Simulation summary

With r²SCAN, we obtain for rhombohedral LuAl2GaO6 (space group R3, #146) an orientationally averaged effective hole mass (harmonic average) of 2.090 m_0.
Calculations on hexagonal WMoS2Se2 (space group P-6m2, #187) (-1% [1-100] uniaxial strain) with PBE yield an orientationally averaged effective hole mass (harmonic average) of 0.773 m_0.
Calculations on rhombohedral InScO3 (space group R32, #155) (at the lattice parameters of InGaO3) with LDA yield an orientationally averaged effective hole mass (harmonic average) of 1.382 m_0.
Calculations on tetragonal KMgLuN2 (space group P-4m2, #115) (P = 3 GPa) with mBJ yield an orientationally averaged effective hole mass (harmonic average) of 3.284 m_0.